Hf₅Sn₃ (#193), neutral boron interstitial, 32-atom cell; DFT-HSE06; density of states within about 0.4 eV of the Fermi level 0.416 states/eV per atom